Relaxed structures from a DFT study of interstitial H near the interface of amorphous HfO2 on monolayer WSe2

They can include metastable forms and reference structures, such as a clean host or a free molecule. Learned potentials proposed many of the starting structures, and made any amorphous part.

A periodic cell (H17Hf100O208Se64W32, charge -1), relaxed in HSE06+D3(BJ):
421
Lattice="13.1978 11.4296 0 -13.1978 11.4296 0 0 0 20.1295" pbc="T T T"
H -3.283 12.821 0.374
Se -4.378 12.188 1.317
Se -4.56 6.422 1.543
Se -6.23 14.946 1.534
Se -2.846 14.972 1.542
Se 6.98 14.954 1.548
Se -4.537 17.841 1.535
Se -2.87 3.519 1.552
Se 0.396 3.521 1.587
Se 3.662 3.491 1.62
Se -1.243 6.389 1.562
Se 2.025 6.397 1.6
Se 5.295 6.385 1.566
Se -6.195 9.331 1.603
Se -2.895 9.252 1.566
Se 0.399 9.258 1.59
Se 3.654 9.29 1.619
Se 7.014 9.273 1.572
Se 10.324 9.258 1.581
Se -11.161 12.088 1.643
Se -1.207 12.116 1.582
Se 2.033 12.096 1.629
Se 5.323 12.123 1.613
Se 8.668 12.099 1.555
Se 11.966 12.101 1.598
Se 3.662 14.933 1.623
Se 0.41 14.964 1.588
Se -1.224 17.819 1.585
Se 2.03 17.831 1.623
Se 5.291 17.827 1.584
Se 0.403 20.678 1.615
Se -9.543 9.292 1.654
Se -7.84 12.102 1.652
W -4.519 13.977 3.13
W -1.258 2.58 3.242
W -6.205 5.44 3.182
W -2.904 5.436 3.188
W 0.371 5.433 3.233
W 3.662 5.423 3.23
W -7.863 8.316 3.228
W -4.565 8.317 3.211
W -1.254 8.292 3.221
W 5.335 8.317 3.198
W 8.656 8.306 3.207
W -2.923 11.197 3.169
W 7.015 11.172 3.221
W 10.301 11.159 3.236
W -1.244 14.015 3.23
W 5.346 14.03 3.247
W 8.658 14.013 3.189
W -6.194 16.869 3.165
W -2.894 16.874 3.201
W 3.667 16.851 3.247
W -1.251 19.715 3.247
W 2.017 2.569 3.276
W 2.033 8.302 3.257
W -12.812 11.144 3.285
W 0.397 11.142 3.276
W -9.516 11.169 3.315
W -6.214 11.156 3.344
W 3.686 11.163 3.284
W -7.858 14.02 3.254
W 2.023 13.996 3.276
W 0.381 16.858 3.255
W 2.035 19.729 3.286
Se -4.555 6.392 4.827
Se 5.352 6.39 4.805
Se -6.14 14.971 4.809
Se -2.933 14.959 4.839
Se 7.039 14.985 4.838
Se -4.561 17.811 4.829
Se 5.348 17.819 4.829
Se 0.364 3.549 4.907
Se 3.673 3.537 4.897
Se -2.921 3.55 4.861
Se -1.286 6.39 4.875
Se 2.013 6.382 4.879
Se -9.492 9.236 4.931
Se -6.206 9.219 4.91
Se 0.372 9.228 4.91
Se 3.708 9.233 4.904
Se 10.287 9.247 4.887
Se -2.912 9.274 4.853
Se 6.997 9.251 4.854
Se -4.526 12.142 4.867
Se -1.291 12.106 4.88
Se 2.032 12.095 4.941
Se 5.384 12.132 4.908
Se 8.655 12.129 4.873
Se 11.924 12.115 4.911
Se 0.367 14.962 4.915
Se 3.676 14.954 4.903
Se -1.279 17.807 4.9
Se 2.02 17.805 4.902
Se 0.375 20.663 4.931
Se -11.179 12.107 4.952
Se -7.844 12.156 4.965
H 5.854 6.612 7.034
H -7.343 6.669 7.047
H 2.87 5.757 7.092
H 2.889 17.212 7.086
H -4.705 7.074 7.317
O -7.762 14.87 7.263
O 5.46 14.875 7.262
H -4.718 18.464 7.304
H 0.369 0.35 7.539
H 0.382 11.775 7.528
O 3.542 6.093 7.693
O 0.155 10.848 7.697
O 3.551 17.541 7.703
O 0.131 22.288 7.715
O 0.954 2.101 7.768
O -2.209 2.495 7.832
O 0.951 13.5 7.771
O -2.244 13.976 7.796
O -7.045 6.325 7.899
O 6.152 6.285 7.892
O -4.786 7.738 8.01
O 8.395 7.713 7.982
Hf -7.248 13.15 8.055
Hf 5.969 13.169 8.088
O -10.379 9.377 8.199
O 2.817 9.403 8.197
O -9.181 12.39 8.277
O 4.033 12.405 8.281
O -5.245 12.78 8.431
O -0.099 5.051 8.486
O 7.974 12.785 8.454
O -0.117 16.448 8.508
Hf -0.502 3.181 8.609
O 1.056 7.668 8.556
Hf -0.517 14.563 8.605
O 1.041 19.095 8.55
Hf 4.992 4.7 8.733
Hf 5.004 16.149 8.717
O -1.252 8.631 8.922
O -7.176 11.14 8.931
O 6.036 11.162 8.93
O -1.266 20.052 8.901
O -2.511 6.39 9.043
O -2.524 17.808 9.024
Hf 3.017 7.535 9.094
Hf 0.676 9.647 9.097
Hf -10.8 13.325 9.081
Hf 2.402 13.327 9.086
O 3.184 15.228 9.127
Hf 2.989 18.949 9.119
Hf 0.643 21.072 9.109
O 3.165 3.812 9.175
Hf -3.181 8.252 9.33
O -8.195 8.522 9.349
O 5.03 8.564 9.287
Hf -9.128 10.48 9.281
Hf 4.088 10.495 9.281
Hf 9.922 13.446 9.349
Hf -3.294 13.462 9.31
Hf -3.194 19.669 9.297
Hf -6.361 7.494 9.492
Hf 6.82 7.473 9.467
Hf -0.451 6.696 9.564
O -4.44 15.172 9.598
O 8.775 15.17 9.62
Hf -0.465 18.107 9.553
O -3.343 11.24 9.681
O 9.861 11.209 9.72
O -7.392 14.311 9.686
O 5.832 14.353 9.694
O 8.106 9.186 9.834
O -11.098 11.403 9.803
O 2.116 11.405 9.828
O -5.074 9.205 9.873
Hf -5.406 11.236 9.873
Hf 7.809 11.219 9.871
O -1.393 12.773 10.146
O 0.819 2.893 10.231
O 4.165 6.148 10.171
O 0.859 14.366 10.219
O -6.693 16.866 10.197
O 6.484 16.936 10.19
O 4.067 17.456 10.219
O -1.484 1.325 10.307
O -1.895 3.638 10.316
O -1.917 15.055 10.33
Hf -3.268 5.183 10.603
O 1.679 6.209 10.613
O 2.264 9.026 10.626
Hf -3.286 16.602 10.586
O 1.64 17.674 10.608
O 2.243 20.473 10.623
O -4.384 7.042 10.74
O -4.408 18.452 10.706
O -0.149 10.565 10.909
O -0.158 22.002 10.916
Hf 2.322 4.312 11.032
Hf 7.303 14.747 11.032
Hf -5.923 14.759 11.014
Hf 2.382 15.791 10.994
O -4.85 12.878 11.066
O 8.369 12.871 11.09
O -10.03 13.544 11.124
O 3.198 13.577 11.115
O -0.058 8 11.2
O -2.695 9.002 11.234
O -0.083 19.442 11.19
O -2.716 20.402 11.206
O -8.905 10.762 11.344
O 4.318 10.761 11.343
Hf -2.029 11.15 11.256
O -1.625 6.066 11.403
Hf 11.142 11.088 11.355
O -1.64 17.495 11.382
O -6.808 7.849 11.592
O 6.394 7.842 11.558
O -6.135 10.499 11.695
O 7.082 10.489 11.685
Hf -0.595 2.607 11.809
Hf 1.67 10.949 11.848
Hf -11.521 10.989 11.826
Hf -0.544 14.085 11.769
Hf 5.24 6.071 11.892
Hf 5.226 17.5 11.899
O -4.359 4.357 12.118
Hf 1.746 7.706 12.131
Hf 8.458 8.733 12.055
Hf -4.739 8.776 12.089
O -4.368 15.765 12.106
Hf 1.713 19.164 12.123
O -6.918 13.335 12.312
O 6.274 13.327 12.289
O 0.842 4.175 12.392
O 3.755 4.707 12.357
Hf -8.82 12.702 12.418
Hf 4.372 12.705 12.414
O 0.891 15.649 12.38
O 3.763 16.119 12.397
O 3.843 7.806 12.474
O -6.888 15.856 12.545
O 6.331 15.873 12.523
O 3.813 19.236 12.463
Hf -7.922 9.372 12.608
Hf 5.298 9.363 12.601
O -1.984 12.724 12.587
O 0.741 1.221 12.65
Hf -1.481 7.647 12.667
O 0.731 12.648 12.654
Hf -1.498 19.063 12.656
O 11.253 12.636 12.775
O -3.843 10.65 12.905
O 9.372 10.653 12.882
Hf -5.567 11.946 13.139
Hf 7.628 11.948 13.118
O 1.38 9.441 13.175
O 1.347 20.918 13.166
O -1.483 3.692 13.307
O -10.268 11.596 13.34
O 2.929 11.591 13.333
O -1.397 15.124 13.322
O 0.448 6.987 13.544
O -3.451 19.456 13.491
O -3.449 8.082 13.55
O -7.619 11.285 13.62
O 5.598 11.287 13.615
O 0.444 18.48 13.574
O -6.057 8.946 13.719
O 7.173 8.916 13.684
O -1.29 20.929 13.677
O -1.216 9.439 13.764
O -4.609 13.66 13.793
O 8.546 13.685 13.782
Hf -5.343 15.633 13.932
Hf 7.845 15.664 13.934
O -9.523 13.908 13.966
O 3.676 13.892 13.982
Hf -0.044 5.006 14.101
O -5.228 6.23 14.138
O 5.273 6.313 14.059
Hf 0.037 16.453 14.13
O -5.2 17.629 14.111
O -1.751 17.604 14.146
O 5.225 17.735 14.072
O -1.794 6.196 14.156
Hf -2.635 13.805 14.204
Hf -2.69 2.385 14.271
Hf 4.317 4.35 14.403
Hf 4.276 15.773 14.427
Hf 1.855 12.949 14.456
Hf -11.339 12.969 14.451
O 2.76 5.591 14.606
O -8.404 8.999 14.635
O 4.859 8.99 14.625
O 2.688 17.01 14.61
O 0.617 3.079 14.818
Hf -2.904 9.952 14.788
Hf 10.236 10.025 14.779
O 0.672 14.538 14.844
Hf 6.669 7.534 15.088
Hf -6.59 7.552 15.095
Hf 0.391 9.334 15.145
O 7.683 11.359 15.104
O -5.561 11.456 15.137
O -2.652 11.984 15.086
O -6.94 15.292 15.093
O 6.233 15.289 15.069
O -3.598 15.663 15.137
Hf 0.334 20.849 15.059
O -3.604 4.258 15.155
Hf -3.467 6.486 15.2
Hf -3.435 17.907 15.156
Hf 3.561 7.288 15.258
O 10.189 12.071 15.314
Hf 3.483 18.713 15.259
O -11.981 11.247 15.439
O 1.207 11.243 15.446
Hf 5.634 10.732 15.562
Hf -7.606 10.763 15.579
O 2.222 8.67 15.775
O 2.031 20.004 15.773
O -3.033 19.775 15.929
O -2.99 8.295 16.018
O 11.923 10.326 16.015
O -1.734 2.583 16.122
O -0.084 5.136 16.105
O -1.719 14.032 16.086
O -1.236 10.154 16.19
O -0.053 16.602 16.156
O -8.032 7.111 16.42
O 5.242 7.103 16.421
O -5.221 18.277 16.447
O 2.253 2.09 16.463
O 4.225 3.961 16.512
O -5.277 6.924 16.465
O 2.279 13.498 16.471
O 4.222 15.397 16.53
O -0.015 7.839 16.641
O 6.693 9.366 16.604
O 6.077 12.566 16.647
O -6.592 9.401 16.652
O -7.173 12.571 16.707
O -9.219 11.101 16.823
O 4.029 11.081 16.811
O -0.333 19.447 16.84
Hf 0.207 3.21 16.89
O -3.65 10.645 16.939
Hf 8.3 12.201 16.936
O -5.106 14.288 16.912
O 8.122 14.278 16.873
Hf 0.22 14.636 16.905
Hf -1.792 11.992 17.031
Hf -4.989 12.205 17.012
O -3.095 5.827 17.146
O 3.009 6.581 17.081
Hf -7.028 14.839 17.096
Hf 6.186 14.799 17.06
O -2.981 17.24 17.072
O 2.926 18.019 17.081
O 9.611 10.595 17.172
Hf 11.372 11.997 17.155
Hf -3.128 15.133 17.242
Hf -3.117 3.728 17.304
Hf -11.283 11.595 17.408
Hf 1.937 11.567 17.4
O 0.058 1.187 17.602
O 0.063 12.601 17.574
Hf -0.764 6.189 17.818
Hf 1.752 7.998 17.821
Hf 1.645 19.43 17.835
Hf -2.395 20.324 17.793
Hf -2.631 9.001 17.887
O -3.262 13.065 17.892
Hf -0.846 17.528 17.904
O 9.948 13.108 18.014
O 6.432 16.568 18.012
Hf 3.184 3.144 18.07
O -1.304 4.149 18.137
Hf 3.199 14.526 18.078
O -6.741 16.574 18.058
Hf 4.764 6.482 18.245
O -1.317 15.504 18.159
Hf 4.685 17.887 18.23
O 1.395 3.793 18.338
Hf -5.095 6.407 18.325
O 1.391 9.932 18.268
Hf -5.016 17.87 18.333
O 1.369 21.382 18.29
Hf 5.082 11.924 18.425
O 1.406 15.173 18.368
O 7.311 11.485 18.543
Hf -8.176 11.959 18.463
O 8.875 8.377 18.606
Hf -6.273 9.411 18.638
Hf 7.094 9.436 18.562
O -5.927 11.453 18.604
O 5.216 14 18.65
O -4.43 8.406 18.673
O 11.742 10.528 18.703
O -8.011 14.027 18.676
O -1.832 7.529 18.808
O -1.712 10.665 18.76
O 3.112 12.547 18.781
O -10.129 12.591 18.785
O 0.815 6.626 18.861
O -6.807 7.46 18.936
O 6.487 7.497 18.92
O -4.186 16.009 18.923
O 0.775 18.037 18.877
O -1.953 18.812 18.922
H -0.512 21.836 18.901
O -4.251 4.561 18.957
O 3.654 8.081 18.955
O 3.55 19.481 18.955
O 3.625 4.976 19.14
H -0.823 10.546 19.113
O 3.599 16.376 19.145
H 2.716 5.308 19.245
H -9.182 8.885 19.204
H 4.157 8.911 19.169
O -8.051 10.109 19.198
O 5.274 10.09 19.169
H 2.681 16.68 19.258
H -4.697 15.446 19.513
H 8.44 15.414 19.537
